DFT results

At the HSE06 level, Mo3PtS4Te4 in R3m, rhombohedral shows a DOS within ~0.4 eV of EF of 0.193 states/eV per atom.
At the PBEsol level, A15 V3As in Pm-3n, cubic shows a DOS within ~0.4 eV of EF of 0.812 states/eV per atom.
According to r2SCAN, V6PdSb in Pm-3, cubic has a DOS within ~0.4 eV of EF of 1.044 states/eV per atom, a spin polarization near EF of -1.01 % and a largest local magnetic moment (spin contribution) of 0.443 μ_B.
According to HSE06+D3(BJ), a P-for-S substitution (site 2 of 8) in TiMo2VS8 in P3m1, trigonal (1 in 24) has a DOS within ~0.4 eV of EF of 0.120 states/eV per atom, a spin polarization near EF of 59.00 %, a total magnetic moment per cell of 4.008 μ_B and a largest local magnetic moment (spin contribution) of 1.147 μ_B.